compound & functional & remark & migration barrier of the P_Rh–V_Rh complex in the [1-10] direction [eV] & migration barrier of the P_Rh–V_Rh complex in the [33-2] direction [eV] & migration activation energy E$_m$ of interstitial(cy) P parallel to [1-10] [eV] & migration activation energy E$_m$ of interstitial(cy) P parallel to [33-2] [eV] \\
\hline
phosphorus diffusion along the Σ11 (113)[1-10] symmetric tilt grain boundary in face-centered cubic rhodium & RPBE & the same calculation in r2SCAN missed its lab check & 0.95 & 1.16 & 2.01 & 2.49 \\